Computed values

| Formula | Space group | Case | Method | Conduction-band effective mass [mₑ] |
|---|---|---|---|---|
| tetragonal AgPN2 | #122 | - | HSE06 | 0.50 |
| rhombohedral MgZnC2N4 | #166 | superlattice, 2/2 stacking | PBEsol | 1.13 |
| orthorhombic Pb2Sb2O4ICl | #38 | - | HSE06 | 0.46 |
| orthorhombic YTaIr2Sb2 | #31 | - | r2SCAN | 0.71 |